{"compound": "TiTaNbRh", "space_group": "F-43m", "method": "DFT-PBEsol", "atomic volume [Å³/atom]": 15.8}
{"compound": "BaNi3Li2", "space_group": "P6/mmm", "system": "on the lattice of BaNi3Zn2", "method": "AM05", "net magnetic moment μ [Bohr magnetons per atom]": 0.00}
{"compound": "Ba5Mg", "space_group": "P-62m", "method": "DFT-PBEsol", "elastic stiffness c33 [GPa]": 20.89, "elastic stiffness c44 [GPa]": 4.51, "direction-averaged ωp [eV]": 2.112, "Drude plasma frequency for light polarized in the basal plane [eV]": 2.112, "Drude plasma energy ħω_p along the c axis [eV]": 2.111, "orientation-averaged ρλ product [10⁻¹⁶ Ω m²]": 29.71}
{"compound": "BaSr2SnO", "space_group": "P4/mmm", "method": "MACE-MPA-0 (machine-learned potential)", "atomic volume [Å³/atom]": 29.6}
{"compound": "Ca3Hg2Ga", "space_group": "P4/mmm", "method": "MACE-MPA-0 (machine-learned potential)", "elastic stiffness c44 [GPa]": 25.22, "polycrystalline Poisson's ratio ν (Hill average)": 0.228, "vL (polycrystal) [km/s]": 3.119, "transverse wave speed cT in a polycrystalline solid [km/s]": 1.851, "θD^el [K]": 204.5}
{"compound": "Mg4TeSe3", "space_group": "Pm-3m", "method": "GW (G0W0@r2SCAN)", "computed band gap [eV]": 2.60}
{"compound": "RbMg4P2As", "space_group": "P4/mmm", "method": "hybrid DFT (HSE06)", "computed min. direct gap [eV]": 2.154}
{"compound": "CaMgPd2Si2", "space_group": "P-3m1", "system": "on the lattice of CaMgPd2Ga2", "method": "DFT (r2SCAN)", "phonon-limited basal-plane resistivity at 300 K [μΩ cm]": 14.67, "c-axis resistivity due to electron-phonon scattering at 300 K [μΩ cm]": 82.67, "EPC constant λ": 0.547, "electron MFP at 300 K [nm]": 7.224}
{"compound": "lanthanum oxide (La2O3)", "space_group": "R-3c", "method": "DFT (r2SCAN)", "mass density [g/cc]": 6.160, "mean nearest-neighbour distance [angstrom]": 2.398, "unit-cell parameter a [angstrom]": 6.244, "unit cell dimension c [angstrom]": 15.61, "minimum pair distance r_min around La sites [angstrom]": 2.398, "lab value": "La2O3 (P-3m1): density 6500 kg/m³"}
{"compound": "AlSnCu", "space_group": "Ima2", "method": "DFT (r2SCAN)", "heat of formation [eV atom⁻¹]": 0.06}
{"compound": "Ga3AlN2Sb2", "space_group": "Cmm2", "method": "PET-OMat-S (machine-learned potential)", "heat of formation [eV atom⁻¹]": -0.03}
{"compound": "Hg4ZnSe2Te3", "space_group": "Imm2", "system": "strained +1.5% in shear between [001] and [010]", "method": "Stillinger-Weber (force field)", "E_strain [meV per atom]": 0.457, "shear stress σs [GPa]": 0.321}
{"compound": "diindium pentatelluride (In2Te5)", "space_group": "I4/m", "method": "HSE12s", "remark": "without LO-TO splitting", "highest-frequency Γ mode without LO–TO splitting [cm⁻¹]": 196}
{"compound": "ScRhAu2", "space_group": "P4/mmm", "system": "-3% uniaxial strain along [110]", "method": "PET-MAD-S 1.6 (machine-learned potential)", "lowest zone-center optical phonon frequency (negative if imaginary) [cm⁻¹]": 92.33}
{"compound": "Mn2Co4Al3In3", "space_group": "I4/mmm", "method": "MACE-MPA-0 (machine-learned potential)", "elastic stiffness c44 [GPa]": 87.70, "polycrystalline Poisson's ratio ν (Hill average)": 0.318, "vL (polycrystal) [km/s]": 5.190, "transverse wave speed cT in a polycrystalline solid [km/s]": 2.679, "θD^el [K]": 368.8}
{"compound": "Cu3Au-type NiPt3", "method": "RPA@PBEsol", "remark": "doubtful: it includes the strain energy of another functional's geometry", "heat of formation [eV atom⁻¹]": -0.10}
{"compound": "Si6MoWCo4", "space_group": "I4/mmm", "method": "DFT (LDA)", "electronic density of states near the Fermi level (within about 0.4 eV) [states/eV per atom]": 0.729}
{"compound": "W3Rh2Pt", "space_group": "P3m1", "method": "DFT (LDA)", "heat of formation [eV atom⁻¹]": -0.01}
{"compound": "zinc germanium nitride (ZnGeN2)", "space_group": "R-3m", "method": "mBEEF", "hole effective mass (harmonic mean over directions) [m_e]": 0.630}
{"compound": "LiVCoAl", "space_group": "F-43m", "system": "ε_biax = +2.4% in the (001) plane, all other strains zero", "method": "B1WC", "computed band gap [eV]": 0.93}
{"compound": "TiWSSe3", "space_group": "P3m1", "method": "rVV10", "atomic volume [Å³/atom]": 21.1}
{"compound": "Cu3Al", "space_group": "Imm2", "system": "same cell size and shape as Ag3Al", "method": "DFT-PBEsol", "electronic density of states near the Fermi level (within about 0.2 eV) [states/eV per atom]": 0.361, "Fermi-surface average of vF [10⁵ m/s]": 8.431}
{"compound": "FeNiP", "space_group": "P4/nmm", "method": "DFT-PBEsol", "lowest zone-center optical phonon frequency (negative if imaginary) [cm⁻¹]": 63.26}
{"compound": "Ti3Ir2Pt", "space_group": "P4/mmm", "system": "+1.2% biaxial strain parallel to (001)", "method": "PET-OMAD-S (machine-learned potential)", "lowest zone-center optical phonon frequency (negative if imaginary) [cm⁻¹]": 58.34}